## oxygen vacancy (V_O) close to the interface between amorphous Al<sub>2</sub>O<sub>3</sub> and amorphous InGaZnO<sub>4</sub>, 0.2 Å into the amorphous InGaZnO4 from interface 1, total charge +1, reaction: H in the O vacancy → the vacancy + H on a nearby anion
DFT (r2SCAN) results
remark: one path at one site in one model; the products have a lower arrangement; not checked against measurements
reverse barrier: 1.14 eV
ΔE = E<sub>final</sub> − E<sub>initial</sub>: 0.46 eV

## wurtzite AlN(0001) thin-film capacitor with its top and bottom Au(111) electrodes shorted together, single-domain slab with 8 cation planes, fcc gold strained to fit it, atomically abrupt interfaces, plane 1 at the tail end of the polarization vector
r2SCAN+rVV10 results
remark: not checked against measurements; the electrode is strained by up to 6.6%
g(E<sub>F</sub>) for cation layer 7: 0.0034 per eV per cation
g(E<sub>F</sub>) for cation layer 8: 0.021 per eV per cation

## Al<sub>0.67</sub>Sc<sub>0.33</sub>N:B (16.7 cat%), layered hexagonal structure with the layers fixed flat, film constrained in plane to the (0001) net of the wurtzite phase, equibiaxial strain -2%, alloy modeled by one Al<sub>24</sub>Sc<sub>16</sub>B<sub>8</sub>N<sub>48</sub> SQS
r2SCAN+rVV10 results
remark: not checked against measurements
lattice parameter a: 3.154 Å
cell parameter c: 4.886 Å

## Si2N2O (Cmc21), vacancy of Si, charge -3, spin 1/2, about C1 symmetry
PBEsol on HSE06 geometries results
net unpaired spin on all nitrogen atoms combined: 0.93 electrons
net unpaired spin on all oxygen atoms combined: 0.02 electrons
net unpaired spin on all silicon atoms combined: 0.05 electrons